DFT results

Calculations on C73H27 glass (density 2.521 g/cm³) with r2SCAN+rVV10 (remark: a learned potential made the glass; the glass is under strong stress; this method failed its lab check; its conductivities tend to be low) yield a κAF at 300 K of 1.61 W m-1 K-1 and a thermal diffusivity at 300 K of 0.825 mm²/s.

With r2SCAN+rVV10, we obtain for S49Ge30Sb21 glass (remark: a learned potential made the glass; its conductivities tend to be high) a κ_min (Cahill-Pohl, 300 K) of 0.38 W m-1 K-1, a high-temperature limit of the Cahill-Pohl minimum thermal conductivity of 0.39 W m-1 K-1, a vL of 2.92 km/s and a transverse elastic wave velocity of 1.65 km/s.

With r2SCAN+rVV10, we obtain for HfO2-Sc2O3 glass (molar ratio 70.1:29.9) (remark: a learned potential made the glass) a specific mass of 7.22 g/cm³.

With HSE06, we obtain for a W-on-Al substitution in Al28.57Mg14.29O57.14 glass (remark: this method missed its lab check; a learned potential made the glass; often inside a band) a standard deviation over sites of the vertical charge transition level above the VBM, charge +1 to 0 of 0.21 eV.